Computed values

Crystal & Case & Method & Result \\
\hline
encounter complex for gas-phase conversion of Ta(CH3)3Cl2 and Zn(C2H5)2 into Ta(C2H5)(CH3)2Cl2 and Zn(C2H5)(CH3) by ligand exchange & singlet & ωB97X-D3(BJ) & Ta-C internuclear distance for the bond broken in going from reactants to products 2.15 Å; Mayer bond index of the Ta-C bond that the reaction cleaves 1.11; Zn-C internuclear distance for the bond broken in going from reactants to products 1.96 Å; Mayer bond index of the Zn-C bond that the reaction cleaves 0.97; separation of the tantalum and carbon atoms between which the reaction forms a bond 3.95 Å; MBO of the Ta–C bond that forms in the reaction 0.02 \\
bimolecular gas-phase exchange Ta(CH3)F4 + Al(CH3)3 → Ta(CH3)2F3 + Al(CH3)2F & - & ωB97X-D3(BJ) & length of the new tantalum–carbon bond in the first reaction product 2.14 Å; BO_Mayer(Ta–C) of the new bond in product 1 1.09; Ta Hirshfeld charge (first product) 0.86 e; length of the new aluminum–fluorine bond in the second reaction product 1.67 Å; Mayer bond order of the second product's new aluminum–fluorine bond 1.06; partial atomic charge of aluminum in the second product (Hirshfeld method) 0.65 e \\